| Crystal | Space group | Case | Theory | Remark | Result |
|---|---|---|---|---|---|
| Ba2CaMg6Sb6 | P-31m | - | PBEsol | - | mean electron effective mass 0.31 m_e |
| Si2GeSn | Fmm2 | at 1 GPa | r2SCAN | - | longest distance from Sn to its first shell of neighbours 2.614 Å; change in volume -1.438 % |
| TbRu₂B₂ | I4/mmm | uniaxial [110] strain of -1% | r2SCAN | - | net magnetic moment 1.23 μB/atom |
| MgCd₂SeTe₂ | Cm | at 8 GPa | r2SCAN-L | - | volume 28.2 Å³/atom |
| CdAlPSe | R3m | - | r2SCAN | - | formation energy -0.70 eV/atom |
| NiAs-type TiAs | - | +3% shear, axes [112̄0] and [11̄00] | LAK | - | calculated band gap 0.00 eV |
| MgPb₂ZnSe₄ | P4̄2m | - | EV93 | - | mean electron effective mass 0.32 m_e |
| Nb6RhPt | Pm-3 | - | r2SCAN | - | volume 17.1 Å³/atom |
| Ir₃Zn | P6̄m2 | - | PBEsol | without LO-TO splitting | highest zone-center phonon frequency 240 cm-1 |
| MoWRh6 | P-6m2 | - | PBEsol | - | bulk modulus 314 GPa |
| RbScGeBr₅Cl | P1 | - | PET-OMat-S (machine-learned potential) | - | formation energy -1.59 eV/atom |
| CdZn₃S₂Se₂ | R3m | - | HSE06 | - | calculated smallest direct gap 1.790 eV; hole mass (harmonic mean over directions) 0.438 m_e; shear modulus (Hill average) 26.20 GPa; Young's modulus (Hill average) 69.00 GPa; elastic constant C11 98.05 GPa; elastic constant C12 45.72 GPa |
| FeRhCo₄ | Amm2 | - | LDA | doubtful: it includes the strain energy of another functional's geometry | formation energy 0.07 eV/atom |
| SrGeF | R-3m | - | SOGGA11 | doubtful: it relaxed to a cell whose proportions differ from the given one's by over 8% | lowest optical phonon at the zone centre (negative if imaginary) 68.61 cm⁻¹ |
| Pb₄Ir₂Pt₂C₃N | Fmmm | - | r2SCAN | - | calculated band gap 0.00 eV |
| ScFe | Pm3̄m | - | HISS | - | density of states within about 0.2 eV of the Fermi level 0.915 states/eV per atom; spin polarisation near the Fermi level -60.34 %; largest spin moment on one atom 3.082 μB |
| MgCuAl | I4mm | - | PET-MAD-S 1.6 (machine-learned potential) | without LO-TO splitting | highest zone-center phonon frequency 300 cm-1 |
| TiMo2B4 | Immm | - | PET-OMAD-S (machine-learned potential) | - | volume 9.4 Å³/atom |
| InGa₃NP₂As | Pmm2 | ε_biax = +3% in the (001) plane | GW (G0W0@r2SCAN) | - | calculated smallest direct gap 0.730 eV |
| SrV₂O₆ | C2/m | at 2 GPa | r2SCAN | - | calculated smallest direct gap 2.921 eV |
| HfSnTe₄ | C2/m | - | rVV10 | - | formation energy -0.41 eV/atom |
| Cd₂Mg₅Te₇ | R3m | - | optB86b-vdW | - | calculated band gap 1.59 eV |
| LaCuGa₆ | P4/mmm | - | PBEsol | - | calculated band gap 0.00 eV |
| In₄GeS₃ | I4/mmm | uniaxial [100] strain of +1% | PET-OMat-S (machine-learned potential) | - | volume 22.9 Å³/atom |
| β-Sn | I4₁/amd | uniaxial [100] strain of -3.6% | r2SCAN | - | density of states within about 0.2 eV of the Fermi level 0.438 states/eV per atom; mean Fermi velocity 13.44 10⁵ m/s; Drude plasma energy (mean over directions) 9.153 eV; resistivity times mean free path, ρλ (mean over directions) 8.580 10⁻¹⁶ Ω m²; uniaxial stress, positive in tension -1.108 GPa |
| FePt₂Ni | P4/mmm | - | EAM (force field) | without LO-TO splitting | highest zone-center phonon frequency 240 cm-1 |
| ZrTaSi | I4/mmm | - | PBEsol | doubtful: it relaxed to a cell whose proportions differ from the given one's by over 8% | density of states within about 0.4 eV of the Fermi level 0.507 states/eV per atom; highest zone-centre vibration of the computed cell 358.5 cm⁻¹ |
| Mg₂La₂Pd | I4/mmm | ε_biax = +3% in the (001) plane | PBEsol | - | calculated band gap 0.00 eV |
| Cd₂Hg₂Se₃S | C2 | - | HSE06 | - | mean electron effective mass 0.07 m_e |
| LaNiBi | P6₃/mmc | - | PBEsol | - | bulk modulus 80 GPa |
| Sc₄P₃Se | I4/mmm | - | PBEsol | - | volume 18.4 Å³/atom |
| Bi2GeO5 | Cmc21 | +2% biaxial strain in the (001) plane | r2SCAN | - | lowest optical phonon at the zone centre (negative if imaginary) 43.01 cm⁻¹; mean electronic relative permittivity 4.764; long-wavelength refractive index (mean over directions) 2.183 |